Computed values

compound	case	theory	remark	result
GaEt3 adsorbed on hydroxylated wurtzite ZnO(0001), with 5.6 bridging OH per nm²	non-dissociative adsorption, θ = 0.92 nm⁻²	HSE06-D3//r2SCAN+rVV10	not checked against measurements; the slab has an unscreened polarization field; at best metastable, as a reacted form is lower in r2SCAN+rVV10; a bond of the surface opens	binding energy to the surface (negative if bound) -1.94 eV
Co(EtCp)2 adsorbed on Si-terminated CoSi2(111)	-	RPBE//rev-vdW-DF2	the same calculation in rev-vdW-DF2 missed its lab check	ΔE$_{ads}$ (negative for stable adsorption) -0.57 eV; formation energy with Co(s), CH$_4$(g) and H$_2$(g) as reference states 15.99 eV
SiMe3(NHSiMe3) adsorbed on Ru(0001), with a full layer of H in fcc hollows	coverage 0.99 per nm², intact	rev-vdW-DF2	not checked against measurements	binding energy to the surface (negative if bound) -0.58 eV
SiMe3(NEt2) adsorbed on β-Si3N4(0001) with 6.0 NH2 and 6.0 NH per nm²	non-dissociative adsorption, θ = 0.67 nm⁻²	ωB97M-V//r2SCAN+rVV10	not checked against measurements	binding energy to the surface (negative if bound) -0.68 eV
SiH4 adsorbed on Ni/Si-terminated NiSi(010) (axes b < a < c)	-	optB88-vdW//rev-vdW-DF2	the same calculation in rev-vdW-DF2 missed its lab check; some starts fell apart, so it may be short-lived	ΔE$_{ads}$ (negative for stable adsorption) -0.69 eV
H$_2$O adsorbed on the clean Pd(111) surface	non-dissociative adsorption, θ = 0.95 nm⁻²	RPBE	the same calculation in r2SCAN+rVV10 missed its lab check	binding energy to the surface (negative if bound) -0.07 eV
Zr(NMe2)4 adsorbed on bare β-Ga2O3(010)	non-dissociative adsorption, θ = 0.73 nm⁻²	r2SCAN+rVV10	not checked against measurements; partly dissociated, with a bond stretched by over 18%; the surface is metastable, as it has a lower form; a bond of the surface opens	binding energy to the surface (negative if bound) -5.76 eV
MoH2Cp2 adsorbed on Mo(110) precovered with 1.1 (Cp) per nm²	supercell area of 1.75 nm²	RPBE//rev-vdW-DF2	the same calculation in rev-vdW-DF2 missed its lab check on clean surfaces; it may split as it lands	ΔE$_{ads}$ (negative for stable adsorption) -1.82 eV
HI/a-Al$_2$O$_3$ with 7.2 surface OH groups per nm²	non-dissociative adsorption, θ = 0.90 nm⁻²	ωB97M-V//r2SCAN+rVV10	not checked against measurements; one small patch, and a learned potential made the glass; the surface is metastable, as it has a lower form; at best metastable, as a reacted form is lower in r2SCAN+rVV10	binding energy to the surface (negative if bound) -0.40 eV
RuCp2 adsorbed on Co(0001), with a full layer of H in fcc hollows	non-dissociative adsorption, θ = 1.19 nm⁻²	r2SCAN+rVV10	not checked against measurements	binding energy to the surface (negative if bound) -0.58 eV
CH$_3$CCH adsorbate on γ-phase TiAl(110) with Al termination	-	r2SCAN+rVV10//rev-vdW-DF2	the same calculation in rev-vdW-DF2 missed its lab check; the slab's lower magnetic state isn't used	ΔE$_{ads}$ (negative for stable adsorption) -2.64 eV; formation energy ΔE$_f$ with respect to gaseous CH$_4$ and H$_2$ 2.67 eV
NH$_2$/α-cristobalite SiO$_2$(101) with 4.9 F nm⁻²	non-dissociative adsorption, θ = 0.61 nm⁻²	rev-vdW-DF2//r2SCAN+rVV10	not checked against measurements	binding energy to the surface (negative if bound) -0.25 eV
CH$_3$ adsorbed on Ir(111) already carrying 5.8 I adatoms per square nanometre	supercell area of 1.03 nm²	r2SCAN+rVV10//rev-vdW-DF2	the same calculation in rev-vdW-DF2 missed its lab check on clean surfaces	ΔE$_{ads}$ (negative for stable adsorption) -2.09 eV; E$_{ads}$ − E$_{ads}$(clean surface), positive if weaker 0.06 eV
SiH3(NEt2) adsorbed on bare monoclinic HfO2(-111)	coverage 0.76 per nm², intact	rev-vdW-DF2//r2SCAN+rVV10	not checked against measurements	binding energy to the surface (negative if bound) -1.45 eV
HfCl$_4$/Si(111):Cl, with each top-layer Si bonded to a single Cl	non-dissociative adsorption, θ = 0.87 nm⁻²	RPA@PBEsol//r2SCAN+rVV10	not checked against measurements	binding energy to the surface (negative if bound) -0.29 eV
HCl on AlN(10$\bar{1}$0) with full NH$_2$ coverage of the top Al atoms and full H coverage of the top N atoms (one per atom)	non-dissociative adsorption, θ = 1.08 nm⁻²	RPBE-D3//r2SCAN+rVV10	not checked against measurements; at best metastable, as a reacted form is lower in r2SCAN+rVV10	binding energy to the surface (negative if bound) -0.17 eV
SiCl2 adsorbed on Rh(111) precovered with 7.9 CO per nm²	1.01 nm² cell	optB88-vdW//rev-vdW-DF2	the same calculation in rev-vdW-DF2 missed its lab check on clean surfaces	ΔE$_{ads}$ (negative for stable adsorption) -2.90 eV; E$_{ads}$ − E$_{ads}$(clean surface), positive if weaker 0.44 eV
WF$_6$ on the clean bixbyite Y$_2$O$_3$(111) surface	non-dissociative adsorption, θ = 0.52 nm⁻²	rev-vdW-DF2//r2SCAN+rVV10	not checked against measurements	binding energy to the surface (negative if bound) -2.74 eV
adsorbed CH3NNH on Pt(111)	-	RPBE//rev-vdW-DF2	the same calculation in rev-vdW-DF2 missed its lab check	ΔE$_{ads}$ (negative for stable adsorption) -0.62 eV; formation energy referenced to gas-phase CH$_4$, NH$_3$ and H$_2$ 3.31 eV
atomic F adsorbed on fluorinated rutile SnO2(110), with 4.7 terminal F and 4.7 bridging F per nm²	coverage of 0.78 nm⁻²	HSE06-D3//r2SCAN+rVV10	not checked against measurements; depends on the slab's thickness	binding energy to the surface (negative if bound) -0.11 eV; adsorption energy using one-half the total energy of free F$_2$ as the zero 0.66 eV
CHF3 adsorbed on TiN(111), with a full layer of O in the places of the next N	coverage 1.08 per nm², intact	rev-vdW-DF2	not checked against measurements; an idealized termination	binding energy to the surface (negative if bound) -0.17 eV
surface species SiCl$_3$OCH(CH$_2$N(CH$_3$)$_2$)(CH$_3$) on Si-terminated NiSi$_2$(111)	-	RPBE//rev-vdW-DF2	the same calculation in rev-vdW-DF2 missed its lab check	ΔE$_{ads}$ (negative for stable adsorption) 0.16 eV; formation energy (against CH4(g), NH3(g), H2O(g), SiH4(g), HCl(g) and H2(g)) 3.16 eV
atomic H adsorbed on bare diamond(100), with symmetric dimers (2×1)	coverage of 0.99 nm⁻²	RPBE-D3//r2SCAN+rVV10	the same calculation in r2SCAN+rVV10 missed its lab check	binding energy to the surface (negative if bound) -3.92 eV; adsorption energy using one-half the total energy of free H$_2$ as the zero -1.63 eV
CH$_3$CCH/HfN(100) with mixed Hf/N termination	-	RPBE//rev-vdW-DF2	the same calculation in rev-vdW-DF2 missed its lab check; the program warned about an electronic state	ΔE$_{ads}$ (negative for stable adsorption) -1.19 eV; formation energy ΔE$_f$ with respect to gaseous CH$_4$ and H$_2$ 3.77 eV
H$_2$O adsorbed on the clean Ag(111) surface	non-dissociative adsorption, θ = 0.87 nm⁻²	vdW-DF2	the same calculation in r2SCAN+rVV10 missed its lab check	binding energy to the surface (negative if bound) -0.21 eV
Cl$_2$ adsorbed on OH-terminated 4H-SiC(0001), with one OH on each top Si atom	non-dissociative adsorption, θ = 1.02 nm⁻²	HSE06-D3//r2SCAN+rVV10	not checked against measurements; an idealized termination	binding energy to the surface (negative if bound) -0.24 eV
CH$_3$/Ti$_5$Si$_3$(0001) with mixed Si/Ti termination	-	optB88-vdW//rev-vdW-DF2	the same calculation in rev-vdW-DF2 missed its lab check; the program warned about an electronic state	ΔE$_{ads}$ (negative for stable adsorption) -3.12 eV; formation energy ΔE$_f$ with respect to gaseous CH$_4$ and H$_2$ -0.71 eV
CH3CH2OH on clean Cu(100)	non-dissociative adsorption, θ = 0.99 nm⁻²	r2SCAN+rVV10	this method missed its lab check	binding energy to the surface (negative if bound) -0.73 eV
CH3 adsorbed on Al/Rh-terminated RhAl(110) precovered with 7.9 CH3 per nm²	supercell area of 1.01 nm²	RPBE//rev-vdW-DF2	the same calculation in rev-vdW-DF2 missed its lab check on clean surfaces	ΔE$_{ads}$ (negative for stable adsorption) 0.10 eV; E$_{ads}$ − E$_{ads}$(clean surface), positive if weaker 1.46 eV
methyl alcohol adsorbed on a bare (110)-oriented RuAl substrate	non-dissociative adsorption, θ = 1.00 nm⁻²	r2SCAN+rVV10	this method missed its lab check	binding energy to the surface (negative if bound) -0.82 eV
CH3Cl adsorbed on Si-terminated TiSi(210) (axes b < c < a)	-	RPBE//rev-vdW-DF2	the same calculation in rev-vdW-DF2 missed its lab check	ΔE$_{ads}$ (negative for stable adsorption) -0.16 eV; formation energy referenced to gas-phase CH$_4$, HCl and H$_2$ 0.78 eV
SiMe3(NMe2) adsorbed on a free monolayer of MoS2, with one top S in 16 missing	non-dissociative adsorption, θ = 0.72 nm⁻²	HSE06-D3//r2SCAN+rVV10	not checked against measurements	binding energy to the surface (negative if bound) -0.83 eV